{"formula": "monoclinic UPb2TeO8", "sg": "P21/c", "case": "neutral missing O atom (v_O) (site 1 of 4), 24-atom host supercell, chemical potentials taken from the elemental phases", "xc": "HSE", "ΔE_f [eV]": 3.03}
{"formula": "hexagonal yttrium nickel antimonide (Y6NiSb2)", "sg": "P-62m", "case": "neutral missing Y atom (v_Y) (11-fold site), 27-atom host supercell, chemical potentials taken from the elemental phases", "xc": "MACE-MPA-0 (machine-learned potential)", "ΔE_f [eV]": 1.79}
{"formula": "Sc6InN7", "sg": "R-3", "case": "neutral O interstitial, 28-atom cell, from the pure elements", "xc": "WC", "remark": "doubtful: it includes the strain energy of another functional's geometry", "ΔE_f [eV]": 0.63}
{"formula": "rhombohedral ordered In0.5Al0.5As0.5Sb0.5", "sg": "R3m", "case": "neutral missing In atom (v_In) (next to 1 As and 3 Sb), 32-atom host supercell, chemical potentials taken from the elemental phases", "xc": "DFT-LDA", "remark": "doubtful: it includes the strain energy of another functional's geometry", "ΔE_f [eV]": 2.08}